Formula  Symmetry  Case  Theory  S (300 K, doping 1e+18 cm⁻³) [uV/K]  S (300 K, doping 1e+19 cm⁻³) [uV/K]  S (300 K, doping 1e+20 cm⁻³) [uV/K]  S (300 K, doping 1e+21 cm⁻³) [uV/K]
rock-salt RbF  Fm-3m  holes  HSE06 + spin-orbit coupling  883  685  487  295
half-Heusler ScNiSb  F-43m  electrons  HSE06 + spin-orbit coupling  -580  -385  -194  -53